First-principles data

InGaSTe (P-3m1), -0.5% biaxial strain parallel to (0001) by HSE06+D3(BJ) → calculated minimum direct band gap 0.459 eV, strain energy 0.382 meV/atom, half-trace of the in-plane stress tensor (compression negative) -0.465 GPa